| compound | case | theory | remark | isotropic hyperfine constant a of yttrium-89 [MHz] | anisotropic ⁸⁹Y hyperfine parameter b (A∥ = a + 2b) [MHz] |
|---|---|---|---|---|---|
| cubic Y2O3 | nitrogen atom occupying an oxygen lattice site, charge +3, spin 1, about C1 symmetry, nucleus: Y with 5 O at 2.12 to 2.28 Å and 1 N at 2.68 Å, 2.68 Å from the atom with the most spin | HSE06 | this charge is never the stable one; the isotropic part lacks core polarization | -1.86 | -1.10 |